DFT results

At the HSE06 level, AlGaSb$_2$O$_8$ (P2) (-1% (001) biaxial strain) shows a computed smallest valence-to-conduction band gap at the same k-point of 3.823 eV.

According to r2SCAN, La$_5$YAu$_4$Zn$_2$ (I4mm) has an a of 5.292 angstrom, a cell parameter along the c axis of 22.34 angstrom, a theoretical density of 9.036 g/cm^3 and a mean nearest-neighbor separation of 3.183 angstrom.

At the r2SCAN level, CaLaAsTe (R3m) shows an E$_{form}$ of -1.8 eV/atom.

At the PBEsol level, Sr$_4$PbTe$_5$ (I4/mmm) (remark: without LO-TO splitting) shows a top zone-centre optical mode of 135 1/cm.